Calculated properties

At the the study of adsorption in HSE06+D4 (starting from r2SCAN's structures) level, the (100) surface of BaPt2SnSb (P21/m) shows a HSE06-D4 adsorption energy of CO of -1.32 eV.

At the DFT (r2SCAN) level, Sc5Te2 (C2/c) shows a net magnetic moment μ of 0.0 μB per atom.